First-principles data

formula, space group, functional, result
InSnAsSe, P3m1, r2SCAN+rVV10, As-site V_zz -6.21 ×10²¹ V/m²; asymmetry parameter of the electric field gradient at As 0.00; magnitude of e²qQ/h at the As site 46.7 MHz; highest-frequency As NQR line 23.3 MHz; Se-site V_zz -9.06 ×10²¹ V/m²; asymmetry parameter of the electric field gradient at Se 0.00
MnTi2W2, "I4/mmm, No. 139", DFT (r2SCAN), stiffness coefficient c11 272 GPa; stiffness coefficient c12 94.9 GPa; stiffness coefficient c13 106 GPa; stiffness coefficient c33 227 GPa; stiffness coefficient c44 70.7 GPa; stiffness coefficient c66 81.7 GPa
CsNbCl6 (caesium hexachloroniobate(V)), "C2/c, No. 15", r2SCAN+rVV10, B/G ratio 1.74; longitudinal speed of sound 2.84 km s⁻¹; transverse acoustic velocity 1.62 km s⁻¹; mean sound speed 1.80 km s⁻¹; θ_D 176 K; κ_min 0.37 W/(m·K)
Au4SbY, "F-43m, No. 216", DFT (r2SCAN), formation enthalpy -0.41 eV per atom